Calculated properties

## HgZn2S3 [Cmc21], (110) surface, 7.6 Å film
r2SCAN+D4 results
electron affinity: 4.0 eV

## BeGeN2 [Pna21], (100) surface, 12.9 Å film
HISS results
electron affinity: 3.4 eV